First-principles data

At the DFT (r2SCAN) level, Ag at the Σ9 (221)[1-10] symmetric tilt grain boundary in fcc Cu (substituting for Cu 1.6 Å from the boundary plane, one solute atom per 0.77 nm²) (remark: this method missed its lab check) shows an E_seg relative to a substitutional site in bulk Cu (negative if bound) of -0.21 eV.
At the DFT (r2SCAN) level, Ag at the Cu(111)/TaN(0001) coincidence interface with N-terminated WC-type TaN (on the most loosely packed Cu site, 0.66 nm²/solute, 4:3 matched surface cells, rotated 30°, TaN strained by -0.6%/-0.6%) (remark: not checked against measurements; an idealized interface, with no sites tried inside the TaN) shows an E_seg relative to a substitutional site in bulk Cu (negative if bound) of -0.04 eV.
According to DFT (r2SCAN), Co at the coincidence-site-lattice interface Cu(111)/bcc Ta(110) (substituting on the most open Cu site, one solute atom per 0.78 nm², matched at 14:10 surface cells, rotated by 10.2°, Ta strained by 3.1% and -2.7%) (remark: not checked against measurements; an idealized interface, with no sites tried inside the Ta) has an E_seg relative to a substitutional site in bulk Cu (negative if bound) of -0.23 eV.